formula & symmetry & case & method & E$_{vac}$ − E$_F$ [eV] \\
\hline
(012)-oriented Sc$_2$Au surface & Pnma & - & PBEsol & 3.44 \\
Eu11Zn6Sb12 & C2/m & (20-1) surface & r²SCAN+rVV10 & 3.71 \\
lithium ruthenate (Li$_2$RuO$_3$) & C2/m & (021) surface & r2SCAN & 3.82 \\
Mg2Ni3P & R-3m & (0001) surface, no spin & r²SCAN+rVV10 & 3.44 \\
(001)-oriented Si$_2$Te surface & Pmmn & - & r²SCAN+rVV10 & 4.10 \\
(201)-oriented V$_6$AuAl surface & Pm-3 & - & r2SCAN & 4.30 \\
(010)-oriented Pt$_2$PdSi surface & Cmcm & - & r2SCAN & 5.07 \\
(01-11)-oriented anti-CdI2-type tantalum hemicarbide surface & - & - & PBEsol & 4.49 \\